First-principles data

At the r²SCAN level, tetragonal IrRh2Zn (space group #139) shows an electronic density of states near the Fermi level (within about 0.2 eV) of 0.672 states/eV per atom and a Fermi velocity averaged over the Fermi surface of 3.835 10⁵ m/s. According to r²SCAN, WPd4 (space group I4/m) has an electronic density of states near the Fermi level (within about 0.2 eV) of 0.701 states/eV per atom. At the OFR2 level, a (101) film of Ti5Sb3 (about 7 Å thick) shows an electronic density of states near the Fermi level (within about 0.2 eV) of 1.024 states/eV per atom. At the PBEsol level, tetragonal Ta5W4Pt (space group #123) shows an electronic density of states near the Fermi level (within about 0.2 eV) of 0.699 states/eV per atom. At the r2SCAN+rVV10+SOC level, the (110) tetragonal V3Rh2Pt surface (space group #123) (thickness t = 3.8 Å) shows an electronic density of states near the Fermi level (within about 0.2 eV) of 1.246 states/eV per atom. According to r²SCAN, the (001) rock salt NpS surface (thickness t = 8.1 Å) has an electronic density of states near the Fermi level (within about 0.2 eV) of 0.800 states/eV per atom, a spin polarization near E_F of 52.85 % and a largest on-site spin moment of 3.684 μ_B. At the r²SCAN level, the (10-11) rhombohedral Fe3Ga2 surface (space group #166) (thickness t = 6.7 Å) shows an electronic density of states near the Fermi level (within about 0.2 eV) of 0.408 states/eV per atom, a spin polarization near E_F of -13.42 % and a largest on-site spin moment of 2.991 μ_B. At the BEEF-vdW level, tetragonal Zr2Ge (space group #129) shows an electronic density of states near the Fermi level (within about 0.2 eV) of 0.687 states/eV per atom.